SiPd2 in I4/mmm / GGA-PBEsol / E$_f$: -0.59 eV/atom; vs experiment: SiPd2 (P-62m): formation enthalpy -240.2 kJ/mol
La4YZr3Bi2Sb2 in C2 / r2SCAN+D3(BJ)-ATM (remark: doubtful: it includes the strain energy of another functional's geometry) / E$_f$: -0.84 eV/atom
Co$_4$ZnSi$_3$ in R3 / GGA-PBEsol / E$_f$: -0.53 eV/atom
ordered HfSe$_{0.75}$S$_{0.25}$ in C2 / r2SCAN meta-GGA / E$_f$: -1.38 eV/atom
NiV$_2$Si$_2$ in P4/mbm / GGA-PBEsol / E$_f$: -0.51 eV/atom
SrPdO3 in P63/mmc / BEEF-vdW / E$_f$: -1.45 eV/atom
Nb$_6$ON$_5$ in I4/mmm / HSE06 hybrid DFT (remark: doubtful: it includes the strain energy of another functional's geometry) / E$_f$: -0.94 eV/atom
NbZr$_5$N$_5$ in C2/m / GGA-PBEsol / E$_f$: -1.68 eV/atom
PdSiS$_4$ in P2/m / PET-OMAD-S (machine-learned potential) (remark: doubtful: it includes the strain energy of another functional's geometry) / E$_f$: -0.48 eV/atom
Y$_2$ZnIn in Fm$\bar{3}$m / r2SCAN meta-GGA / E$_f$: -0.52 eV/atom
Hf3VC3N in R3m / GGA-PBEsol / E$_f$: -1.09 eV/atom
Y3PdMg2 in P4/mmm / PET-OMat-S (machine-learned potential) / E$_f$: -0.36 eV/atom
Cs2Cu2ZrTe4 in C222 / HSE06 hybrid DFT / E$_f$: -0.93 eV/atom
Ti$_2$V$_2$C$_3$ in R3m / PET-OMAD-S (machine-learned potential) / E$_f$: -0.68 eV/atom
Re$_3$Pd$_5$ in Cmmm / HSE06 hybrid DFT (remark: doubtful: it includes the strain energy of another functional's geometry) / E$_f$: 0.23 eV/atom
Sn$_3$S$_2$Te$_4$ in P3m1 / HSE06+D3(BJ) (remark: doubtful: it includes the strain energy of another functional's geometry) / E$_f$: -0.20 eV/atom
distrontium iridium tetroxide in I4/mmm / MACE-MPA-0 (machine-learned potential) / E$_f$: -2.08 eV/atom
LaAuSe$_2$ in Pc / MACE-MPA-0+D3(BJ) (machine-learned potential) / E$_f$: -1.16 eV/atom
Zn3Al2O6 in R3m / DFT-LDA (remark: doubtful: it includes the strain energy of another functional's geometry) / E$_f$: -2.36 eV/atom
Pb3Zn2STe4 in R3m / PET-MAD-S 1.6 (machine-learned potential) / E$_f$: -0.43 eV/atom
Zr$_3$TiC$_2$Sn$_2$ in P3m1 / PET-MAD-S 1.6 (machine-learned potential) / E$_f$: -0.87 eV/atom
BAl$_3$P$_3$As in P3m1 / r2SCAN meta-GGA / E$_f$: -0.40 eV/atom
LaSeCl in Pmmn / vdW-DF-C09 / E$_f$: -2.31 eV/atom
Co2PdNi3 in P2/m / RPA@PBEsol (remark: doubtful: it includes the strain energy of another functional's geometry) / E$_f$: 0.00 eV/atom
AgCo$_8$ in I4/mmm / AM05 (remark: doubtful: it includes the strain energy of another functional's geometry) / E$_f$: 0.17 eV/atom
CuAlSiO$_4$ in I$\bar{4}$ / r2SCAN meta-GGA / E$_f$: -2.52 eV/atom
Ca$_2$TaO$_3$ in C2/m / GGA-PBEsol (remark: doubtful: it relaxed to a cell whose proportions differ from the given one's by over 8%) / E$_f$: -2.38 eV/atom
C18H16S2 in P21/c / r2SCAN meta-GGA (remark: doubtful: it includes the strain energy of another functional's geometry) / E$_f$: -0.09 eV/atom
BaAg2IrF8 in P2/m / DFT-LDA (remark: doubtful: it includes the strain energy of another functional's geometry) / E$_f$: -2.22 eV/atom
Bi2RuTiO6 in C2/m / MACE-MPA-0 (machine-learned potential) / E$_f$: -1.57 eV/atom
PdAu$_2$F$_5$ in C2/m / HSE06 hybrid DFT (remark: doubtful: it includes the strain energy of another functional's geometry) / E$_f$: -0.89 eV/atom
U$_2$NBiTe$_2$ in P$\bar{4}$m2 / GGA-PBEsol / E$_f$: 0.10 eV/atom